Computed values

K3Cl2Br (P-6m2), P-6m2 atomic arrangement with 19% mixed pairs / DFT-PBE / relative energy vs. the P-6m2 ordering with 38% heteroatomic pairs: -1.459 meV atom⁻¹
K3ClBr2 (P3m1), P3m1 atomic arrangement with 12% mixed pairs / PBEsol+D3 (remark: doubtful: it includes the strain energy of another functional's geometry) / relative energy vs. the P-6m2 ordering with 38% heteroatomic pairs: 0.894 meV atom⁻¹
ordered Hf0.375Zr0.625N (P3m1) / optB88-vdW (remark: doubtful: it includes the strain energy of another functional's geometry) / relative energy vs. the P-6m2 ordering with 38% heteroatomic pairs: 0.722 meV atom⁻¹